Calculated properties

[r²SCAN+rVV10] Im-3m Na(111) on Fm-3m ZrB12(111), fit 3: shortest film–substrate distance = 2.50 angstrom
[HSE06 with spin–orbit coupling] MgS0.1875Se0.8125/InAs0.625P0.375 on Zn0.125Mg0.875Se(110): hole barrier from MgS₀.₁₈₇₅Se₀.₈₁₂₅ into InAs₀.₆₂₅P₀.₃₇₅ = -1.89 eV, computed band gap Eg of MgS₀.₁₈₇₅Se₀.₈₁₂₅ = 3.58 eV, computed band gap Eg of InAs₀.₆₂₅P₀.₃₇₅ = 0.725 eV
[r²SCAN+rVV10 with HSE06 band edges] gallium(II) sulfide (0001) (P6₃/mmc) covered by tellurium trioxide (0001) (R3̄c): hole barrier from TeO₃ into GaS = -2.92 eV, electron barrier from GaS into TeO₃ = -2.05 eV
[r²SCAN+rVV10] iron diphosphide (010) (Pnnm)/beryllium telluride (110) (F4̄3m) interface, fit 2: ideal work of separation (W_sep) = 0.671 J/m², shortest film–substrate distance = 2.10 angstrom, interface dipole potential = 0.762 eV
[r²SCAN+rVV10 with HSE06 band edges] HoAuSn(110) (F4̄3m) covered by SiGe(110) (F4̄3m), fit 2 (remark: 4f levels left out): hole barrier from SiGe into HoAuSn = -0.595 eV, electron barrier from HoAuSn into SiGe = 0.373 eV
[r²SCAN+rVV10 with HSE06 band edges] cobalt(0001)/polar orthorhombic hafnia-type zirconia(210) stack: n-type Schottky barrier = 2.03 eV
[r²SCAN+rVV10] tantalum nitride (100) (Fm3̄m)/dicobalt boride (110) (I4/mcm) interface: ideal work of separation (W_sep) = 3.28 J/m², shortest film–substrate distance = 2.32 angstrom, contact potential difference (CPD) = -0.873 eV
[r²SCAN+rVV10] R3m NiS(02-21) on R-3 ZnPtF6(01-12): shortest film–substrate distance = 1.87 angstrom, interface dipole potential = -1.86 eV